Relaxed structures from a DFT study of these cases:
- N on Si's site with added H near the interface of SiO2 on Si(001) (model 3)
- N on Si's site near the interface of SiO2 on Si(001) (model 3)

They can include metastable forms and reference structures, such as a clean host or a free molecule. Learned potentials proposed many of the starting structures, and made any amorphous part.

A periodic cell (H6NO69Si132, charge +1), relaxed in r2SCAN:
208
Lattice="10.8886 0 0 0 10.8886 0 0.5359 0.1607 30.0152" pbc="T T T"
O 2.78 8.198 0.174
O 8.292 2.709 0.263
Si 4.38 4.115 0.646
Si 1.627 7.102 0.619
Si 3.897 9.322 0.642
Si 1.251 1.291 0.743
Si 7.221 1.568 0.789
Si 9.406 3.777 0.849
Si 7.412 7.38 0.8
Si 9.102 9.112 0.766
Si 2.792 5.415 1.867
Si 2.79 0.035 1.998
Si 8.29 5.515 2
Si 0.048 8.206 1.98
Si 5.536 8.22 1.973
Si 5.652 2.781 2.077
Si 8.269 10.862 2.132
Si 10.89 2.615 2.211
Si 4.198 1.396 3.336
Si 1.454 4.094 3.337
Si 4.174 6.775 3.295
Si 6.954 4.154 3.449
Si 9.679 6.793 3.401
Si 1.386 9.574 3.362
Si 6.812 9.573 3.432
Si 9.582 1.293 3.579
Si 2.823 2.742 4.7
Si 2.762 8.155 4.654
Si 8.246 8.171 4.72
Si 5.504 0.058 4.774
Si 0.124 5.434 4.761
Si 5.534 5.488 4.75
Si 8.254 2.752 4.869
Si 10.97 10.84 4.861
Si 4.091 9.554 6.012
Si 1.45 1.392 6.092
Si 4.181 4.101 6.073
Si 1.441 6.815 6.119
Si 6.895 6.851 6.125
Si 6.882 1.34 6.195
Si 9.648 4.148 6.191
Si 9.574 9.477 6.18
Si 2.807 5.433 7.444
Si 5.42 8.2 7.372
Si 2.809 10.922 7.428
Si 10.974 2.7 7.493
Si 5.55 2.781 7.463
Si 10.957 8.149 7.541
Si 8.309 5.579 7.565
Si 8.191 10.773 7.592
Si 9.613 1.301 8.846
Si 4.143 1.444 8.754
Si 1.476 4.061 8.809
Si 6.959 4.123 8.802
Si 4.165 6.806 8.778
Si 1.489 9.537 8.79
Si 6.627 9.46 8.911
Si 9.643 6.909 9.104
Si 5.416 0.117 10.149
Si 5.762 5.65 10.109
Si 8.27 2.708 10.182
Si 2.899 2.793 10.175
Si 0.184 5.413 10.197
Si 2.846 8.185 10.175
Si 10.985 10.8 10.174
N 8.845 7.835 10.434
Si 7.06 7.722 10.584
Si 9.623 9.183 11.356
Si 1.526 1.341 11.478
Si 6.879 1.349 11.518
Si 9.697 4.044 11.513
Si 4.383 4.186 11.491
Si 1.572 6.737 11.543
Si 4.155 9.619 11.536
Si 5.776 8.272 12.626
Si 8.248 10.692 12.653
Si 11.031 8.048 12.839
Si 11.111 2.668 12.879
Si 5.595 2.759 12.945
Si 3.009 5.44 12.883
Si 2.836 10.94 12.974
Si 8.531 5.251 13.106
Si 9.631 1.193 13.951
Si 4.457 6.896 14.07
Si 1.469 9.416 14.139
Si 1.626 4.055 14.209
Si 6.939 9.524 14.218
Si 4.221 1.424 14.365
Si 6.957 4.115 14.357
Si 9.715 6.811 14.356
Si 8.443 2.584 15.432
Si 2.943 8.142 15.424
Si 10.908 10.715 15.389
Si 11.158 5.364 15.581
Si 5.817 5.769 15.647
Si 8.278 8.192 15.647
Si 5.614 10.896 15.63
Si 3.084 2.972 15.774
O 1.062 0.898 16.058
Si 10.127 3.61 16.718
Si 1.856 6.579 16.848
Si 4.048 9.613 16.842
Si 7.287 1.14 16.894
Si 4.255 4.644 16.866
Si 9.421 9.755 16.917
Si 0.839 1.992 17.236
O 2.357 2.587 17.244
Si 6.956 7.124 17.277
O 3.048 5.617 17.425
O 8.358 10.904 17.43
H 3.096 10.539 17.518
H 9.612 3.985 18.044
O 5.07 4.055 18.141
O 1.111 7.278 18.114
O 6.789 2.037 18.155
O 9.992 8.996 18.247
Si 5.397 8.537 18.379
O 11.202 1.19 18.534
Si 6.356 3.419 18.88
O 7.606 4.461 18.926
O 9.626 6.422 18.933
Si 10.666 7.681 18.935
Si 8.049 6.021 19.153
O 5.998 9.824 19.221
O 4.761 7.521 19.504
Si 10.945 1.218 20.136
O 5.887 3.089 20.368
O 11.11 8.111 20.425
O 9.358 1.164 20.51
O 0.71 2.59 20.648
O 7.784 6.328 20.736
Si 5.672 10.391 20.718
O 0.733 10.756 20.737
O 4.684 0.777 20.753
O 3.293 2.966 20.979
Si 4.573 7.652 21.121
Si 4.745 2.329 21.221
O 7.065 10.873 21.35
O 1.612 4.951 21.406
Si 10.968 9.414 21.383
O 3.053 7.247 21.483
O 4.946 9.182 21.524
Si 8.623 0.22 21.623
Si 1.82 3.332 21.553
O 9.38 9.676 21.601
O 5.54 6.652 21.928
Si 7.036 6.103 22.172
Si 2.347 6.06 22.33
O 7.003 4.543 22.626
O 5.231 2.513 22.754
O 0.796 9.146 22.793
O 1.572 2.784 23.048
O 8.772 0.901 23.07
O 3.491 5.236 23.125
O 1.357 6.682 23.436
O 7.702 6.96 23.373
Si 6.223 3.488 23.594
H 2.003 3.198 23.804
Si 0.666 8.043 23.967
O 10.018 7.717 24.257
O 7.236 2.547 24.425
Si 8.101 1.181 24.508
O 5.355 4.339 24.665
Si 3.934 5.099 24.665
Si 8.577 7.208 24.716
O 7.175 10.795 24.937
O 2.758 4.19 25.328
O 4.055 6.554 25.344
O 1.345 8.598 25.305
O 9.32 1.412 25.543
O 8.704 5.804 25.532
O 7.954 8.361 25.679
O 5.43 8.817 25.737
Si 6.874 9.546 25.937
H 2.8 10.589 25.885
O 0.749 2.686 26.161
Si 4.535 7.65 26.438
Si 2.125 9.42 26.458
Si 2.026 3.559 26.625
Si 10.151 2.226 26.655
O 9.344 3.598 26.998
Si 8.951 5.176 27.005
O 3.236 8.384 27.072
O 3.097 2.605 27.367
O 5.265 4.147 27.439
O 6.911 10.169 27.443
O 1.611 4.773 27.602
O 5.391 6.83 27.555
O 1.073 9.931 27.584
O 10.162 6.018 27.712
O 5.362 1.44 27.758
O 10.353 1.19 27.895
O 7.587 5.344 27.851
Si 4.551 2.81 28.034
Si 6.004 5.438 28.116
Si 6.132 0.219 28.507
Si 0.558 5.518 28.57
Si 11.008 10.762 28.592
O 9.886 9.756 29.211
O 1.354 6.719 29.306
O 5.069 10.189 29.322
H 7.661 7.295 29.384
O 7.188 0.91 29.513
O 4.403 3.1 29.626
O 10.892 4.447 29.643
O 5.741 5.355 29.725
H 2.314 2.418 29.791
O 0.947 0.335 29.903

A periodic cell (H6NO69Si132, charge -1), relaxed in r2SCAN:
208
Lattice="10.8886 0 0 0 10.8886 0 0.5359 0.1607 30.0152" pbc="T T T"
O 2.84 8.227 0.155
O 8.341 2.745 0.254
Si 1.685 7.137 0.622
Si 3.961 9.348 0.641
Si 1.321 1.336 0.734
Si 4.437 4.147 0.658
Si 7.277 1.599 0.795
Si 9.452 3.817 0.848
Si 7.498 7.434 0.804
Si 9.191 9.158 0.796
Si 2.849 5.453 1.871
Si 2.868 0.075 1.982
Si 8.358 5.564 1.998
Si 0.146 8.251 2.01
Si 5.609 8.254 1.968
Si 8.337 0.019 2.141
Si 5.713 2.811 2.084
Si 0.067 2.665 2.189
Si 1.513 4.129 3.345
Si 4.253 6.805 3.293
Si 4.26 1.422 3.354
Si 7.016 4.209 3.432
Si 9.753 6.836 3.405
Si 1.526 9.612 3.389
Si 6.876 9.612 3.434
Si 9.661 1.35 3.569
Si 2.887 2.781 4.712
Si 2.929 8.205 4.707
Si 8.315 8.213 4.716
Si 5.578 0.087 4.796
Si 8.333 2.833 4.834
Si 0.2 5.488 4.772
Si 5.58 5.503 4.753
Si 0.195 10.909 4.822
Si 1.544 1.426 6.119
Si 6.948 1.448 6.14
Si 4.229 4.127 6.113
Si 1.561 6.859 6.104
Si 6.955 6.859 6.101
Si 9.685 9.559 6.104
Si 9.707 4.205 6.196
Si 4.29 9.554 6.155
Si 8.341 0.06 7.449
Si 0.155 8.203 7.448
Si 0.172 2.784 7.482
Si 5.594 2.787 7.492
Si 2.894 5.502 7.488
Si 2.894 10.924 7.457
Si 8.308 5.598 7.558
Si 5.704 8.208 7.561
Si 4.277 1.352 8.814
Si 9.689 1.412 8.823
Si 1.477 4.169 8.839
Si 1.513 9.566 8.794
Si 6.946 4.155 8.855
Si 4.278 6.832 8.87
Si 9.534 7.161 8.92
Si 7.278 9.451 8.912
N 8.725 8.623 9.641
Si 2.859 2.722 10.165
Si 8.291 2.75 10.189
Si 10.91 5.558 10.16
Si 2.852 8.196 10.173
Si 5.669 10.832 10.156
Si 11.004 10.872 10.157
Si 5.618 5.481 10.269
Si 9.459 9.345 11.143
Si 1.497 1.335 11.496
Si 6.871 1.397 11.539
Si 4.223 4.074 11.53
Si 1.491 6.775 11.508
Si 7.028 6.85 11.53
Si 4.225 9.559 11.529
Si 9.646 4.12 11.553
Si 10.809 8.054 12.682
Si 8.173 10.704 12.658
Si 11.025 2.687 12.823
Si 5.561 8.121 12.806
Si 2.871 5.422 12.88
Si 8.222 5.418 12.924
Si 2.824 10.888 12.915
Si 5.522 2.744 12.975
Si 9.56 1.204 13.946
Si 1.32 9.394 14.017
Si 1.52 4.025 14.207
Si 4.225 6.86 14.202
Si 6.842 9.48 14.206
Si 6.928 4.1 14.345
Si 9.609 6.748 14.28
Si 4.163 1.371 14.362
Si 10.832 10.707 15.334
Si 8.329 2.551 15.441
Si 2.697 8.132 15.458
Si 11.042 5.355 15.56
Si 5.723 5.718 15.64
Si 8.225 8.161 15.602
Si 5.542 10.851 15.647
Si 3.011 2.945 15.729
O 1.016 0.824 16.068
Si 10.04 3.57 16.692
Si 3.918 9.581 16.824
Si 7.231 1.09 16.9
Si 4.176 4.598 16.854
Si 1.73 6.52 16.868
Si 9.36 9.713 16.872
Si 0.774 1.969 17.187
O 2.288 2.566 17.215
Si 6.866 7.117 17.225
O 2.968 5.581 17.405
O 8.301 10.847 17.443
H 3.049 10.533 17.574
H 9.575 3.921 18.048
O 4.951 3.969 18.149
O 6.73 1.981 18.184
O 1.043 7.156 18.206
O 9.972 8.962 18.206
Si 5.309 8.51 18.335
O 11.165 1.206 18.53
Si 6.272 3.378 18.856
O 7.501 4.446 18.895
O 9.52 6.402 18.926
Si 10.58 7.64 18.928
Si 7.936 6.013 19.098
O 5.898 9.809 19.194
O 4.73 7.492 19.509
Si 10.898 1.206 20.113
O 5.836 3.081 20.373
O 10.992 8.084 20.435
O 9.31 1.15 20.485
O 0.658 2.555 20.696
O 7.69 6.319 20.7
Si 5.616 10.373 20.688
O 0.674 10.733 20.711
O 4.635 0.765 20.775
O 3.249 2.946 21.032
Si 4.535 7.641 21.112
Si 4.711 2.317 21.232
O 7.019 10.847 21.318
O 1.566 4.93 21.424
Si 10.909 9.401 21.367
O 3.011 7.236 21.476
O 4.898 9.173 21.521
Si 8.569 0.225 21.602
Si 1.769 3.311 21.581
O 9.335 9.689 21.65
O 5.492 6.661 21.967
Si 6.994 6.103 22.149
Si 2.312 6.051 22.322
O 6.977 4.545 22.618
O 5.217 2.502 22.766
O 0.784 9.142 22.762
O 8.708 0.953 23.032
O 1.52 2.796 23.092
O 3.464 5.239 23.121
O 7.697 6.952 23.347
O 1.331 6.677 23.439
Si 6.205 3.493 23.589
H 1.971 3.224 23.827
Si 0.655 8.054 23.944
O 10.005 7.749 24.24
O 7.217 2.573 24.449
Si 8.1 1.217 24.496
O 5.342 4.355 24.656
Si 3.93 5.127 24.653
Si 8.568 7.216 24.685
O 7.2 10.816 24.939
O 2.76 4.228 25.336
O 4.077 6.586 25.32
O 1.343 8.615 25.279
O 9.35 1.462 25.497
O 8.725 5.819 25.509
O 7.941 8.362 25.657
O 5.435 8.86 25.75
H 2.827 10.586 25.838
Si 6.892 9.569 25.937
O 0.78 2.713 26.189
Si 4.548 7.672 26.429
Si 2.135 9.434 26.427
Si 10.168 2.253 26.642
Si 2.061 3.587 26.645
O 9.36 3.625 26.981
Si 8.989 5.209 26.988
O 3.234 8.392 27.05
O 3.154 2.637 27.359
O 5.328 4.172 27.43
O 6.963 10.195 27.438
O 5.408 6.85 27.54
O 1.091 9.974 27.543
O 1.668 4.805 27.621
O 10.219 6.046 27.667
O 5.415 1.465 27.752
O 7.631 5.403 27.838
O 10.347 1.2 27.867
Si 4.609 2.839 28.034
Si 6.047 5.47 28.114
Si 6.188 0.247 28.51
Si 0.598 5.561 28.569
Si 11.048 10.8 28.58
O 9.957 9.787 29.226
O 1.386 6.763 29.308
O 5.125 10.206 29.304
H 7.762 7.361 29.38
O 7.245 0.942 29.508
O 4.468 3.136 29.619
O 10.908 4.485 29.613
O 5.793 5.388 29.718
O 1.023 0.405 29.847
H 2.391 2.468 29.792

A periodic cell (H6NO69Si132, charge -1), relaxed in r2SCAN:
208
Lattice="10.8886 0 0 0 10.8886 0 0.5359 0.1607 30.0152" pbc="T T T"
O 2.79 8.167 0.165
O 8.301 2.673 0.261
Si 1.637 7.075 0.632
Si 4.386 4.085 0.664
Si 3.912 9.285 0.651
Si 1.27 1.261 0.757
Si 7.231 1.532 0.8
Si 7.423 7.343 0.813
Si 9.117 9.073 0.777
Si 9.412 3.746 0.854
Si 2.792 5.383 1.874
Si 8.297 5.475 2.01
Si 0.069 8.177 2
Si 5.54 8.177 1.986
Si 2.812 10.887 2.006
Si 5.654 2.733 2.081
Si 8.275 10.817 2.132
Si 10.902 2.592 2.209
Si 4.166 6.733 3.313
Si 4.211 1.352 3.365
Si 1.462 4.063 3.354
Si 6.96 4.1 3.45
Si 9.686 6.759 3.407
Si 1.433 9.536 3.386
Si 6.815 9.532 3.441
Si 9.606 1.24 3.56
Si 2.829 2.707 4.718
Si 5.518 5.421 4.737
Si 2.785 8.114 4.716
Si 8.25 8.132 4.724
Si 8.257 2.667 4.842
Si 0.124 5.403 4.774
Si 5.508 10.885 4.806
Si 0.128 10.825 4.852
Si 1.487 1.355 6.134
Si 9.652 4.046 6.142
Si 4.175 4.057 6.107
Si 6.883 6.772 6.088
Si 4.147 9.483 6.106
Si 9.611 9.471 6.137
Si 6.898 1.278 6.211
Si 1.407 6.794 6.166
Si 5.535 2.691 7.474
Si 10.997 2.69 7.504
Si 2.807 5.429 7.466
Si 8.253 5.422 7.452
Si 5.542 8.136 7.46
Si 2.816 10.85 7.479
Si 10.872 8.132 7.577
Si 8.277 10.752 7.588
Si 4.231 1.294 8.817
Si 1.43 4.112 8.838
Si 6.912 4.051 8.807
Si 4.177 6.786 8.819
Si 1.423 9.523 8.843
Si 9.652 1.312 8.874
Si 9.299 6.916 8.94
Si 7.043 9.185 8.948
N 7.83 7.708 9.673
Si 5.592 5.451 10.149
Si 2.885 2.74 10.163
Si 8.283 2.717 10.195
Si 10.898 5.533 10.158
Si 2.825 8.179 10.175
Si 5.652 10.805 10.157
Si 11.016 10.874 10.263
Si 7.092 6.963 11.17
Si 9.591 9.458 11.439
Si 1.541 1.384 11.513
Si 4.261 4.101 11.521
Si 9.68 4.094 11.538
Si 1.466 6.796 11.523
Si 4.19 9.595 11.515
Si 6.901 1.362 11.553
Si 5.716 8.258 12.662
Si 8.351 5.601 12.762
Si 10.975 8.19 12.809
Si 8.316 10.856 12.788
Si 2.881 0.076 12.939
Si 11.092 2.744 12.855
Si 2.928 5.48 12.855
Si 5.592 2.793 12.957
Si 9.634 1.358 14.064
Si 4.387 6.929 14.087
Si 1.479 9.471 14.116
Si 1.598 4.093 14.213
Si 7.011 4.263 14.229
Si 6.936 9.562 14.194
Si 9.695 6.851 14.272
Si 4.232 1.448 14.37
Si 2.923 8.211 15.44
Si 10.93 10.789 15.368
Si 8.413 2.782 15.469
Si 11.127 5.447 15.542
Si 5.797 5.795 15.596
Si 8.288 8.232 15.607
Si 5.63 10.931 15.627
Si 3.071 3.008 15.753
O 1.098 0.912 16.119
Si 10.141 3.711 16.755
Si 4.246 4.681 16.827
Si 1.838 6.624 16.812
Si 7.298 1.227 16.852
Si 4.067 9.656 16.855
Si 9.423 9.811 16.865
Si 0.839 2.059 17.229
Si 6.946 7.158 17.221
O 2.356 2.656 17.252
O 8.391 0.108 17.378
O 3.038 5.659 17.39
H 3.133 10.574 17.568
O 5.048 4.093 18.124
H 9.761 4.092 18.128
O 1.096 7.3 18.106
O 6.76 2.047 18.168
O 9.982 9.055 18.222
Si 5.42 8.557 18.361
O 11.201 1.281 18.555
Si 6.334 3.45 18.846
O 7.593 4.482 18.901
O 9.595 6.481 18.925
Si 10.645 7.729 18.891
Si 8.018 6.054 19.1
O 6.045 9.821 19.242
O 4.793 7.541 19.512
Si 10.919 1.262 20.136
O 5.859 3.144 20.35
O 11.097 8.145 20.395
O 9.331 1.193 20.515
O 4.686 0.801 20.721
O 0.662 2.618 20.717
O 7.756 6.336 20.705
Si 5.674 10.412 20.706
O 0.703 10.794 20.738
O 3.268 2.966 20.986
Si 4.589 7.682 21.115
Si 4.737 2.353 21.19
O 1.613 4.97 21.422
Si 10.945 9.437 21.351
O 7.042 10.911 21.39
O 3.07 7.263 21.483
O 4.931 9.218 21.528
Si 8.609 0.237 21.619
Si 1.807 3.35 21.575
O 9.355 9.689 21.583
O 5.55 6.701 21.964
Si 7.043 6.119 22.148
Si 2.362 6.081 22.327
O 6.996 4.561 22.623
O 5.226 2.525 22.73
O 0.768 9.163 22.769
O 8.79 0.891 23.081
O 1.583 2.82 23.083
O 3.499 5.248 23.129
O 7.755 6.955 23.347
O 1.379 6.712 23.438
Si 6.22 3.491 23.572
H 2.034 3.239 23.823
Si 0.681 8.074 23.953
O 10.049 7.726 24.299
O 7.233 2.542 24.401
Si 8.099 1.178 24.503
O 5.353 4.324 24.662
Si 3.938 5.094 24.665
Si 8.596 7.204 24.707
O 7.169 10.792 24.937
O 2.757 4.189 25.329
O 1.389 8.659 25.265
O 4.063 6.542 25.354
O 8.714 5.8 25.527
O 9.309 1.411 25.55
O 7.951 8.354 25.661
O 5.431 8.805 25.748
Si 6.876 9.539 25.935
H 2.85 10.606 25.947
O 0.753 2.67 26.17
Si 4.539 7.635 26.452
Si 2.145 9.43 26.467
Si 2.031 3.547 26.627
Si 10.152 2.213 26.664
O 9.35 3.591 26.994
Si 8.96 5.17 27.002
O 3.233 8.366 27.075
O 3.111 2.592 27.351
O 5.282 4.125 27.438
O 6.921 10.156 27.439
O 1.617 4.758 27.604
O 5.391 6.81 27.567
O 1.069 9.921 27.576
O 10.175 6.008 27.703
O 5.362 1.413 27.763
O 7.592 5.337 27.84
O 10.351 1.168 27.894
Si 4.561 2.79 28.037
Si 6.011 5.416 28.127
Si 6.139 0.194 28.516
Si 0.561 5.499 28.579
Si 11.009 10.741 28.603
O 9.896 9.725 29.213
O 1.356 6.698 29.311
O 5.083 10.149 29.318
H 7.673 7.269 29.393
O 7.201 0.887 29.507
O 4.404 3.086 29.62
O 10.879 4.417 29.625
O 5.755 5.321 29.73
H 2.336 2.371 29.79
O 0.955 0.316 29.901

A periodic cell (H6NO69Si132, charge -1), relaxed in r2SCAN:
208
Lattice="10.8886 0 0 0 10.8886 0 0.5359 0.1607 30.0152" pbc="T T T"
O 2.781 8.221 0.166
O 8.29 2.734 0.259
Si 1.628 7.129 0.634
Si 1.26 1.322 0.748
Si 4.378 4.14 0.666
Si 3.9 9.343 0.654
Si 7.22 1.595 0.804
Si 7.415 7.426 0.799
Si 9.111 9.147 0.78
Si 9.403 3.805 0.854
Si 2.792 5.444 1.884
Si 2.796 0.063 1.999
Si 8.297 5.563 1.985
Si 0.057 8.238 1.995
Si 5.535 8.246 1.987
Si 5.653 2.81 2.09
Si 8.269 10.892 2.143
Si 10.891 2.644 2.209
Si 4.167 6.808 3.322
Si 4.198 1.419 3.35
Si 1.452 4.119 3.354
Si 6.955 4.225 3.426
Si 9.683 6.824 3.413
Si 1.406 9.604 3.378
Si 6.812 9.598 3.447
Si 9.584 1.328 3.584
Si 2.825 2.77 4.716
Si 2.771 8.192 4.7
Si 8.251 8.197 4.737
Si 5.497 0.078 4.789
Si 8.255 2.831 4.821
Si 0.129 5.467 4.784
Si 5.537 5.526 4.766
Si 0.092 10.872 4.858
Si 1.462 1.408 6.108
Si 6.882 1.441 6.119
Si 4.176 4.14 6.091
Si 4.14 9.547 6.082
Si 9.646 4.17 6.2
Si 1.426 6.853 6.165
Si 6.896 6.881 6.153
Si 9.576 9.532 6.177
Si 2.803 10.915 7.448
Si 10.995 2.737 7.498
Si 5.525 2.783 7.461
Si 2.845 5.498 7.48
Si 5.558 8.293 7.48
Si 8.185 10.922 7.476
Si 8.279 5.569 7.575
Si 10.883 8.16 7.586
Si 9.621 1.332 8.823
Si 4.154 1.414 8.778
Si 1.49 4.101 8.815
Si 6.939 4.091 8.818
Si 4.252 6.855 8.819
Si 1.468 9.523 8.807
Si 6.926 9.564 8.893
Si 9.545 6.889 9.15
Si 5.514 0.073 10.083
Si 2.849 2.744 10.166
Si 8.29 2.715 10.197
Si 11.031 5.414 10.194
Si 5.706 5.546 10.164
Si 2.851 8.179 10.181
Si 10.909 10.754 10.167
N 8.705 7.708 10.527
Si 9.491 9.141 11.339
Si 7.3 6.917 11.379
Si 1.489 1.277 11.482
Si 6.867 1.351 11.512
Si 4.313 4.109 11.503
Si 1.542 6.737 11.531
Si 4.234 9.59 11.488
Si 9.709 4.037 11.561
Si 5.735 8.214 12.666
Si 8.208 10.681 12.656
Si 10.974 8.043 12.81
Si 11.087 2.639 12.85
Si 2.966 5.418 12.876
Si 8.366 5.435 12.897
Si 2.869 10.892 12.915
Si 5.586 2.75 12.951
Si 9.619 1.164 13.948
Si 4.41 6.866 14.094
Si 1.462 9.393 14.088
Si 1.6 4.016 14.201
Si 6.909 9.496 14.225
Si 4.214 1.393 14.345
Si 7.001 4.124 14.297
Si 9.704 6.748 14.325
Si 8.41 2.577 15.407
Si 2.893 8.117 15.423
Si 10.911 10.687 15.354
Si 11.135 5.346 15.57
Si 5.812 5.725 15.619
Si 8.286 8.16 15.614
Si 5.599 10.88 15.634
Si 3.072 2.946 15.742
O 1.062 0.85 16.066
Si 10.111 3.58 16.696
Si 4.25 4.611 16.835
Si 1.836 6.534 16.836
Si 4.021 9.589 16.829
Si 7.295 1.127 16.871
Si 9.418 9.726 16.877
Si 0.831 1.976 17.204
O 2.349 2.567 17.228
Si 6.939 7.11 17.24
O 3.049 5.589 17.412
O 8.368 10.885 17.409
H 3.087 10.501 17.55
H 9.616 3.938 18.039
O 5.053 4.009 18.125
O 1.109 7.225 18.131
O 6.804 2.003 18.166
O 9.996 8.977 18.225
Si 5.387 8.515 18.347
O 11.214 1.199 18.537
Si 6.35 3.394 18.852
O 7.587 4.449 18.924
O 9.607 6.407 18.933
Si 10.655 7.658 18.91
Si 8.022 6.017 19.116
O 5.988 9.801 19.214
O 4.761 7.508 19.502
Si 10.937 1.211 20.12
O 5.881 3.08 20.355
O 11.088 8.094 20.413
O 9.349 1.153 20.498
O 4.676 0.767 20.75
O 0.69 2.57 20.686
O 7.76 6.33 20.714
Si 5.662 10.378 20.696
O 0.717 10.744 20.73
O 3.284 2.954 20.982
Si 4.567 7.649 21.107
Si 4.743 2.323 21.203
O 7.051 10.863 21.345
O 1.605 4.939 21.414
Si 10.951 9.399 21.359
O 3.046 7.244 21.48
O 4.932 9.18 21.521
Si 8.611 0.212 21.605
Si 1.814 3.319 21.561
O 9.366 9.667 21.6
O 5.529 6.659 21.941
Si 7.029 6.109 22.15
Si 2.341 6.057 22.323
O 6.998 4.55 22.616
O 5.227 2.514 22.742
O 0.783 9.137 22.774
O 8.763 0.899 23.054
O 1.586 2.788 23.069
O 3.487 5.241 23.124
O 1.35 6.679 23.433
O 7.706 6.961 23.357
Si 6.218 3.492 23.575
H 2.022 3.219 23.811
Si 0.661 8.045 23.954
O 10.016 7.721 24.26
O 7.235 2.555 24.409
Si 8.105 1.193 24.492
O 5.353 4.339 24.655
Si 3.939 5.112 24.661
Si 8.568 7.216 24.705
O 7.181 10.811 24.938
O 2.76 4.215 25.333
O 4.073 6.57 25.331
O 1.347 8.609 25.286
O 9.332 1.44 25.516
O 8.693 5.818 25.529
O 7.945 8.374 25.665
O 5.428 8.841 25.743
Si 6.876 9.566 25.942
H 2.804 10.591 25.875
O 0.752 2.715 26.164
Si 4.538 7.663 26.436
Si 2.12 9.427 26.448
Si 10.152 2.246 26.645
Si 2.031 3.585 26.634
O 9.338 3.614 26.983
Si 8.953 5.194 27.005
O 3.228 8.386 27.059
O 3.106 2.628 27.362
O 5.276 4.164 27.436
O 6.917 10.194 27.442
O 5.396 6.844 27.548
O 1.62 4.801 27.605
O 1.064 9.947 27.563
O 10.173 6.035 27.692
O 5.362 1.457 27.76
O 10.348 1.2 27.872
O 7.592 5.364 27.852
Si 4.558 2.83 28.043
Si 6.008 5.454 28.126
Si 6.136 0.239 28.52
Si 0.56 5.54 28.578
Si 11.014 10.783 28.589
O 9.896 9.784 29.212
O 1.351 6.742 29.312
O 5.075 10.199 29.318
H 7.66 7.356 29.378
O 7.192 0.94 29.513
O 4.406 3.131 29.625
O 10.879 4.458 29.622
O 5.741 5.375 29.726
H 2.322 2.451 29.796
O 0.973 0.374 29.87
